DFT (PBEsol) predicts that the band of the bend of CH bonded to two C and Ru (mixed with the bend of OH bonded to two Al; the 5th highest in wavenumber of 5 such; 6 modes per cell) at the reacting site after the step O-H* + RuCp2 → O-Ru(C5H5)* + CpH on hydroxylated α-Al2O3(0001) surface with 15.3 bridging OH groups per nm² (computational cell 1.4 nm² in area) (remark: such values missed their lab check in r2SCAN+rVV10; the product may have lower forms) has an intensity-weighted harmonic frequency ΣI_iω_i/ΣI_i of 792 cm^-1.
rev-vdW-DF2 predicts that the band of the antisymmetric Hf-O stretch of O bonded to two Hf and Mo (mixed with the antisymmetric Mo-O stretch of O bonded to two Hf and Mo; the higher in wavenumber of 2 such; one mode per cell) at the reacting site after the step O-H* + O-MoO2Cl* → (O)2MoO2* + HCl (earlier: MoO2Cl2 binds at O-H and loses Cl as HCl) on (001) facet of monoclinic HfO2 hydroxylated to 7.6 bridging OH sites per nm² (computational cell 1.1 nm² in area) (remark: such values missed their lab check in r2SCAN+rVV10; the product may have lower forms) has a harmonic wavenumber of 638 cm^-1.
rev-vdW-DF2 gives the band of the C-C stretch of CH3 bonded to C (mixed with the C-C stretch of CH bonded to two C; the higher in wavenumber of 2 such; 2 modes per cell) at the reacting site after the step Si-H* + Ir(acac)3 → Si-Ir(acac)2* + Hacac on Si(100)-(2×1), with one H on each dimer atom (1.2 nm² cell) (remark: the product may have lower forms) an intensity-weighted harmonic frequency ΣI_iω_i/ΣI_i of 1261 cm^-1.
r2SCAN+rVV10 gives the band of the Si-O stretch of OH bonded to Ru and Si (one mode per cell) at the reacting site after the step O-Ru(C5H5)* + HCOOH → O-Ru(O2CH)* + CpH (earlier: RuCp2 binds at O-H and loses Cp as CpH) on α-cristobalite SiO2(101) with a single-silanol density of 4.9 nm⁻² (computational cell 1.6 nm² in area) (remark: such values missed their lab check in r2SCAN+rVV10; the product may have lower forms; less sure, as it couples to atoms that were held) a harmonic wavenumber of 817 cm^-1.
r2SCAN+rVV10 gives the band of the symmetric Ru-N stretch of N bonded to C and three Ru (mixed with the motion of the slab's own bonds; one mode per cell) at the reacting site after the step NMe2* → NMe* + CH3* (earlier: NMe2 is adsorbed alone) on bare Ru(0001) (1.0 nm² cell) (remark: such values missed their lab check in r2SCAN+rVV10; the product may have lower forms) a harmonic wavenumber of 410 cm^-1 and a harmonic frequency with H replaced by D of 390 cm^-1.
r2SCAN+rVV10 predicts that a gain peak (mostly the antisymmetric C-H stretch of CH3 bonded to N; the 4th highest in wavenumber of 5 such) in the infrared difference spectrum (after less before, reacting groups only, field normal to the surface, 20 cm-1 line width) of the step Hf(NMe2)4 → Hf(NMe2)3* + NMe2* on uncovered (111) face of aluminum (computational cell 1.1 nm² in area) (remark: such values missed their lab check in r2SCAN+rVV10; the product may have lower forms) has a harmonic wavenumber of 2981 cm^-1.
PBEsol at r2SCAN's lattice predicts that C on Si's site next to interstitial H in zinc-blende SiGe (F-43m) (an ordered alloy, charge 0, C3v symmetry, local vibrational mode: the 2nd highest of 4, a bend or wag of H across its bond to C, 2-fold degenerate) has a harmonic vibrational frequency (64-site supercell, single k-point) of 889 cm^-1.
DFT (PBEsol) predicts that the band of the Ir-C stretch of CH2 bonded to C and Ir (one mode per cell) at the reacting site after the step ZnEt2 → ZnEt* + Et* on uncovered (111) face of iridium (computational cell 1.0 nm² in area) (remark: such values missed their lab check in r2SCAN+rVV10; the product may have lower forms) has a harmonic wavenumber of 480 cm^-1.
HSE06 at r2SCAN's lattice predicts that the N_O–V_O complex in dicopper oxide (Pn-3m) (charge 0, Cs but nearly C2v symmetry, local vibrational mode: the highest of 3) (remark: its lab check passed, but had no case like this) has a harmonic wavenumber of 720 cm^-1.
r2SCAN meta-GGA gives Li on Ga's site next to Mn on Ga's site in wurtzite GaN (P63mc) (charge -2, Cs symmetry, local vibrational mode: the highest of 8, mostly of atoms other than the defect's Li) (remark: may lie within the host's longitudinal optical band) a harmonic wavenumber of 751 cm^-1.
DFT (PBEsol) predicts that the band of the bend of CH bonded to two C and Ru (mixed with the C-C stretch of CH bonded to two C and Ru; the highest in wavenumber of 6 such; 2 modes per cell) at the reacting site after the step RuCp2 → Ru(C5H5)* + C5H5* on uncovered (110) face of molybdenum (computational cell 1.1 nm² in area) (remark: such values missed their lab check in r2SCAN+rVV10; the product may have lower forms) has an intensity-weighted harmonic frequency ΣI_iω_i/ΣI_i of 1404 cm^-1.
HSE06 at r2SCAN's lattice gives the C_As–H_i complex in cubic boron arsenide (F-43m) (charge 0, C3v symmetry, local vibrational mode: the highest of 9, mainly a stretch of C-H) (remark: rough, as the stretch pulls hard on its neighbours) a harmonic vibrational frequency (64-site supercell, single k-point) of 1936 cm^-1.